According to r2SCAN, TlBF4 (I41/amd) has a magnetization M of 0.00 μB per atom.
At the r²SCAN+rVV10 level, BaGeO6Po (P312) shows an average volume per atom of 15.3 A^3/atom.
At the r2SCAN level, CePa4 (P4/nmm) shows a crystal density of 14.39 g/cc, a cohesive energy E_c of 5.86 eV per atom and a DOS at E_F of 2.087 per eV per atom.
According to r²SCAN+rVV10, the (221) surface of HRh3Ti (Pm-3m) has a surface energy per unit area of 2.78 J/m².